Formula & Symmetry & Functional & Result \\
\hline
Ca3NPo & Pm-3m & r2SCAN+rVV10 & volume per atom 23.5 Å³ per atom \\
Hg impurity in Al30In6N36 & - & VASP (PBE) & defect energy level relative to the valence band maximum 0.6038 eV; log10 hole capture coefficient -9.70 cm³/s; deep-level transient spectroscopy (DLTS) peak temperature 381 K; electron capture coefficient (radiative) 0.528 10⁻¹³ cm³/s \\
KTlCo2O4 & I-4 & r2SCAN+U & highest magnetic moment on any atom 2.74 μB; volume magnetization μ0M 0.00 T; lowest energy among non-FM spin configurations, referenced to FM -304.9 meV per magnetic atom \\
WS2Cl2 & C2/m & r2SCAN+rVV10 & highest magnetic moment on any atom 0.66 μB; volume magnetization μ0M 0.00 T; lowest energy among non-FM spin configurations, referenced to FM -13 meV per magnetic atom \\
RbScO2 & P6_3/mmc & r²SCAN & enthalpy of formation -2.94 eV atom⁻¹ \\
⅔ H + ⅓ OCH3 on the Si face of 3C-SiC(111) at +1% strain & - & PBEsol & grafting energy E_graft -0.224 eV per site \\
GaRhCl6 & P4_332 & r²SCAN & mass per unit volume 2.66 g/cm^3; energy relative to competing phases 12 meV/atom; cohesive energy Ec 3.08 eV atom⁻¹ \\
W7Mo2Ge & P-4m2 & r²SCAN & enthalpy of formation 0.07 eV atom⁻¹ \\